Computed values

At the PET-OMAD-S (machine-learned potential) level, Hf3ZrO8 (I-42m) (+1.2% biaxial strain in the (100) plane) shows an energy relative to the unstrained cell of 3.810 meV/atom and a mean in-plane stress, positive in tension of 4.540 GPa.